* amorphous SiO2 with 4.1 F per nm², Cl atom (bonded to Hf; one of 4 alike) of intact adsorbed HfCl4, coverage 0.69 per nm²: HSE06 ΔSCF on r2SCAN+rVV10 geometries (remark: its lab check passed, but had no case like this; one small patch, and a learned potential made the glass; the surface is metastable, as it has a lower form) core-level Cl 2p3/2 binding energy (from the vacuum level of the adsorbate-free surface, calibrated to one measured line) 205.40 eV
* clean (0001) surface of ruthenium, Cl atom (bonded to 3 Ru of the surface) of reacted AlMe2Cl (split into CH3Al (on Ru), CH3 (on Ru) and Cl (on Ru)), coverage 0.99 per nm²: PBEsol ΔSCF on r2SCAN+rVV10 geometries (remark: its lab check passed, but had no case like this; other products may be lower) core-level Cl 2p3/2 binding energy (from the Fermi level, calibrated to one measured line) 199.01 eV